Computed values

Pt₄Br₇F₉ (P1) was studied in DFT-HSE06, where its calculated direct gap E_g^dir equals 2.70 eV and its calculated band gap with SOC equals 2.55 eV.
Within HSEsol, Ga₂CdS₄ (C2) is found to have a calculated direct gap E_g^dir of 2.92 eV, a ρ of 4.05 g/cc and an E_compound − E_competing phases of 26 meV per atom. Experiment gives Ga2CdS4 (I-4) a smallest direct gap of 3.44 eV (direct, optical absorption). Experiment gives Ga2CdS4 (defect chalcopyrite, I-4) a density of 4.03 g/cm³.
Mo₆HfS₁₄I₄Br₂Cl₆ (C2/m) was studied in DFT-HSE06, where its calculated direct gap E_g^dir equals 2.78 eV.
Within DFT-HSE06, AlGaBeO₄ (Imma) is found to have a calculated direct gap E_g^dir of 6.81 eV and a calculated band gap with SOC of 6.80 eV.
IrInRb₂Te₂S₂ (R3̄m) was studied in DFT-HSE06, where its calculated direct gap E_g^dir equals 0.75 eV and its calculated band gap with SOC equals 0.37 eV.
Within DFT-HSE06, Zn3Al2Ge3As8 (I-43m) is found to have a calculated direct gap E_g^dir of 0.92 eV.
ZnLa₂BaO₅ (I4/mcm) was studied in DFT-HSE06, where its calculated direct gap E_g^dir equals 4.94 eV, its ρ equals 6.76 g/cc and its E_compound − E_competing phases equals 11 meV per atom.
Within DFT-HSE06, Sn₂RaO₅ (P2₁/c) is found to have a calculated direct gap E_g^dir of 4.01 eV, a calculated band gap with SOC of 3.97 eV, a ρ of 7.43 g/cc and an E_compound − E_competing phases of 7 meV per atom.